Computed values

| Formula | Space group | Case | Functional | Result |
|---|---|---|---|---|
| Mg₂Ge₃O₈ | C2/m | temperature: 300 | HSE06 | lattice thermal conductivity along the c axis at 300 K (BTE, HSE06) 24.02 W/(m K) |
| FeF₄ | C2/c | - | r²SCAN+U | magnetic moment per atom 0.00 Bohr magnetons per atom |